DFT results

| crystal | symmetry | theory | density of states within about 0.2 eV of the Fermi energy [states/eV per atom] |
|---|---|---|---|
| Ba2CuO3 | Immm, No. 71 | GGA-PBEsol | 0.118 |